formula; space group; case; functional; specific surface energy [J m⁻²]
La1 Pt1 Si3; I4mm, no. 107; (103) surface plane; DFT (r2SCAN); 1.26
Au2 Hf4 Na1 Rh3; P4/mmm, no. 123; (001) surface plane, terminated at a different atomic plane; DFT (r2SCAN); 0.76